First-principles data

α-cristobalite SiO<sub>2</sub> cut along the (101) plane and hydroxylated to 4.9 Q³ Si–OH groups per nm², etch step (*O)3Si(OCH3) + HCl(g) → (*O)2SiCl(OCH3) + *OH (HCl breaking the Si-O back bond), simulation box with 1.63 nm² in-plane area by rev-vdW-DF2//r2SCAN+rVV10 (remark: r2SCAN+rVV10 missed its lab check on barriers) → activation barrier (from the adsorbed state) 1.55 eV, transition-state energy (relative to the separated reactants) 1.10 eV, reverse barrier 0.23 eV
β-Si<sub>3</sub>N<sub>4</sub>(0001) with 6.0 surface NH<sub>2</sub> and 6.0 surface NH species per square nanometre, reaction N-SiH(NMe2)2* + NH3 → N-SiH(NH2)(NMe2)* + HNMe2 (co-reactant's ligand exchange; following N-H* + SiH(NMe2)3 → N-SiH(NMe2)2* + HNMe2; the grafted Si is bonded to one NH of the surface), slab model with a 1.50 nm² lateral cell by HSE06-D3(BJ)//r2SCAN+rVV10 (remark: r2SCAN+rVV10 missed its lab check on barriers) → activation barrier (from the adsorbed state) 1.67 eV, transition-state energy (relative to the separated reactants) 1.30 eV, reverse barrier (from the adsorbed products) 1.52 eV
clean Si(001)-(2×1) under +3.0% biaxial strain, reaction SiH2Cl2(g) → SiHCl2* + H* (dissociative adsorption) at the two atoms of one dimer (bare Si and bare Si), slab model with a 2.51 nm² lateral cell by r2SCAN+rVV10 (remark: this method missed its lab check on barriers) → activation barrier (from the adsorbed state) 0.15 eV, transition-state energy (relative to the separated reactants) -0.29 eV, reverse barrier 2.16 eV, overall barrier (largest rise from any state to a later one) 0.15 eV
otherwise H-covered Si(001)-2×1 with rebonded SB steps, reaction Br* + H* → HBr(g) (recombinative desorption) at the two atoms of the upper terrace's last dimer (Ge-Br and Ge-H), 4.73 nm² cell by HSE06-D3(BJ)//r2SCAN+rVV10 (remark: r2SCAN+rVV10 missed its lab check on barriers; a lower path may exist; the saddle may be that of another motion) → activation barrier 2.02 eV, reverse barrier (from the adsorbed products) 0.02 eV, overall barrier (largest rise from any state to a later one, desorption included) 2.36 eV